First-principles data

When monoclinic manganese tetrathiomolybdate (No. 10) is calculated with DFT (r2SCAN), the mean density of states in a window of roughly ±0.4 eV centred on E_F is 0.417 states/eV per atom, the spin polarisation in the vicinity of the Fermi level is 42.08 % and the largest single-site spin moment (m_max) is 3.386 Bohr magnetons.
We ran r²SCAN+SOC on Nb2NiAl8 (P4/mmm) and found that its mean density of states in a window of roughly ±0.4 eV centred on E_F is 0.478 states/eV per atom.
We ran rVV10 on orthorhombic germanium(II) selenide (No. 36) and found that its mean density of states in a window of roughly ±0.4 eV centred on E_F is 0.161 states/eV per atom and its maximum zone-centre vibrational frequency of the computational cell is 288.2 cm⁻¹.
We ran rev-vdW-DF2 on orthorhombic Pt2CuGa (No. 69) and found that its mean density of states in a window of roughly ±0.4 eV centred on E_F is 0.255 states/eV per atom.
We ran DFT-LDA on tetragonal VMoCu2Al2 (No. 99) and found that its mean density of states in a window of roughly ±0.4 eV centred on E_F is 0.518 states/eV per atom.
We ran r²SCAN+SOC on tetragonal Y6Pd2LiHg3 (No. 107) and found that its mean density of states in a window of roughly ±0.4 eV centred on E_F is 0.648 states/eV per atom.
When orthorhombic ordered Ti3Te0.5Se1.5 (No. 38) is calculated with r²SCAN+D3(BJ), the mean density of states in a window of roughly ±0.4 eV centred on E_F is 0.581 states/eV per atom, the maximum zone-centre vibrational frequency of the computational cell is 336.5 cm⁻¹ and the energy relative to the composition-weighted average of Ti3Te2 and Ti3Se2 in their I4/mmm forms is 7.596 meV per atom.
We ran DFT (PBEsol) on orthorhombic NbVS5 (No. 62) and found that its mean density of states in a window of roughly ±0.4 eV centred on E_F is 0.407 states/eV per atom.
We ran hybrid DFT (HSE06) on monoclinic Ag4InSn3Sb4 (No. 6) and found that its mean density of states in a window of roughly ±0.4 eV centred on E_F is 0.317 states/eV per atom.
When monoclinic TaSn3S5Se3 (No. 6) is calculated with SOGGA, the mean density of states in a window of roughly ±0.4 eV centred on E_F is 0.173 states/eV per atom.
When Sr2CuPdAl6 (Amm2) is calculated with DFT (r2SCAN), the mean density of states in a window of roughly ±0.4 eV centred on E_F is 0.383 states/eV per atom, the maximum zone-centre vibrational frequency of the computational cell is 312.9 cm⁻¹ and the energy relative to the composition-weighted average of SrPdAl3 and SrCuAl3 in their I4mm forms is -1.093 meV per atom.
We ran DFT (r2SCAN) on orthorhombic Au3SnBi2 (No. 69) and found that its mean density of states in a window of roughly ±0.4 eV centred on E_F is 0.437 states/eV per atom and its maximum zone-centre vibrational frequency of the computational cell is 120.4 cm⁻¹.
When tetragonal Y2La4Pd3Pt3 (No. 139) is calculated with DFT-LDA, the mean density of states in a window of roughly ±0.4 eV centred on E_F is 0.786 states/eV per atom.
We ran DFT (PBEsol) on monoclinic ordered InP0.5As0.5 (No. 12) and found that its mean density of states in a window of roughly ±0.4 eV centred on E_F is 0.473 states/eV per atom and its maximum zone-centre vibrational frequency of the computational cell is 237.1 cm⁻¹.
When AlB2-type ScZn2 is calculated with DFT (r2SCAN), the mean density of states in a window of roughly ±0.4 eV centred on E_F is 0.616 states/eV per atom, the G_H is 60.78 GPa, the Young's modulus E in the Hill approximation is 147.6 GPa, the maximum zone-centre vibrational frequency of the computational cell is 247.3 cm⁻¹, the polycrystalline Poisson's ratio ν (Hill average) is 0.214 and the isotropic aggregate V_P is 5.421 km/s.
We ran DFT (PBEsol) on tetragonal NbIr2Pt (No. 123) and found that its mean density of states in a window of roughly ±0.4 eV centred on E_F is 0.551 states/eV per atom, its maximum zone-centre vibrational frequency of the computational cell is 199.5 cm⁻¹ and its energy relative to the composition-weighted average of NbIr3 and NbPt3 in their Pm-3m forms is 2.821 meV per atom.